Calculated properties

C12H21NO4 (#1)
functional: r²SCAN + SOC
valence-band spin splitting: 0.00 meV
CB spin splitting: 0.00 meV

Hg3AsSe4I (#186)
functional: r²SCAN + SOC
valence-band spin splitting: 0.00 meV
CB spin splitting: 3 meV

BaSbO3 (#12)
functional: r²SCAN + SOC
valence-band spin splitting: 0.00 meV
k-linear spin-splitting coefficient of the valence band: 0.00 eV Å
CB spin splitting: 0.00 meV
spin-splitting parameter α of the conduction band: 0.00 eV Å

RbBC4N4 (I41/a)
functional: r²SCAN + SOC
valence-band spin splitting: 0.00 meV
k-linear spin-splitting coefficient of the valence band: 0.00 eV Å
CB spin splitting: 0.00 meV
spin-splitting parameter α of the conduction band: 0.00 eV Å

CaWN3 (#12)
functional: r²SCAN + SOC
valence-band spin splitting: 0.00 meV
k-linear spin-splitting coefficient of the valence band: 0.00 eV Å
CB spin splitting: 0.00 meV
spin-splitting parameter α of the conduction band: 0.00 eV Å

SrLa2ZnO5 (#140)
functional: r²SCAN + SOC
valence-band spin splitting: 0.00 meV
k-linear spin-splitting coefficient of the valence band: 0.00 eV Å
CB spin splitting: 0.00 meV
spin-splitting parameter α of the conduction band: 0.00 eV Å

K2UO2F4 (#12)
functional: r²SCAN + SOC
valence-band spin splitting: 0.00 meV
k-linear spin-splitting coefficient of the valence band: 0.00 eV Å
CB spin splitting: 0.00 meV
spin-splitting parameter α of the conduction band: 0.00 eV Å

Cs2AgHCl6 (#136)
functional: r²SCAN + SOC
valence-band spin splitting: 0.00 meV
k-linear spin-splitting coefficient of the valence band: 0.00 eV Å
CB spin splitting: 0.00 meV
spin-splitting parameter α of the conduction band: 0.00 eV Å

Mg2ScSbO6 (#146)
functional: r²SCAN + SOC
valence-band spin splitting: 6 meV
CB spin splitting: 0.00 meV

RbPbPO4 (P21/m)
functional: r²SCAN + SOC
valence-band spin splitting: 0.00 meV
k-linear spin-splitting coefficient of the valence band: 0.00 eV Å
CB spin splitting: 0.00 meV
spin-splitting parameter α of the conduction band: 0.00 eV Å

C12H8Hg2I4N6 (P-1)
functional: r²SCAN + SOC
valence-band spin splitting: 0.00 meV
k-linear spin-splitting coefficient of the valence band: 0.00 eV Å
CB spin splitting: 0.00 meV
spin-splitting parameter α of the conduction band: 0.00 eV Å

Tl3Sn2TaS6 (#12)
functional: r²SCAN + SOC
valence-band spin splitting: 0.00 meV
k-linear spin-splitting coefficient of the valence band: 0.00 eV Å
CB spin splitting: 0.00 meV
spin-splitting parameter α of the conduction band: 0.00 eV Å